First-principles data

low-density a-InGaZnO₄ (ρ = 5.24 g/cm³), H atom (neighbours Zn at 1.60 Å (which has 3 O); nearest O at 2.71 and 2.73 Å) at interstitial H (charge -1; as H on metal; nearest metals Zn at 1.6 Å, Zn at 2.6 Å, Ga at 2.7 Å, Zn at 3.1 Å and In at 3.1 Å) | HSE06 on r2SCAN geometries (remark: such values missed their lab check, which had only other elements; a learned potential made the glass; usually not the lowest form at this charge) | ²H quadrupolar coupling constant (C_Q): 0.057 MHz | asymmetry ηQ of the quadrupole coupling tensor: 0.04